{"formula": "Ta(NH₂)Br₂* on the N-terminated ε-TaN(101̄1) surface", "xc": "rev-vdW-DF2", "shortest interfacial Ta–N bond, adsorbate Ta to surface N [Å]": 1.99, "shortest Ta(adsorbate)–Ta(surface) bond length [Å]": 2.66, "shortest interfacial Br–Ta bond, adsorbate Br to surface Ta [Å]": 2.74, "shortest interfacial N–Ta bond, adsorbate N to surface Ta [Å]": 2.21, "longest Ta-Br bond length in the adsorbate [Å]": 2.64, "intra-adsorbate Ta–N bond length [Å]": 2.17}